First-principles data

ScHfPt6 in P4/mmm, #123, neutral point defect V(Pt) (next to 4 Hf and 8 Pt), 32-atom cell, from the pure elements
functional: r2SCAN+SOC
remark: doubtful: it includes the strain energy of another functional's geometry
formation energy: 2.1 eV

Ba2CaYTe4 in P2/m, #10, neutral point defect Ca(Y), 32-atom cell, from the pure elements
functional: AM05
remark: doubtful: it includes the strain energy of another functional's geometry
formation energy: -0.8 eV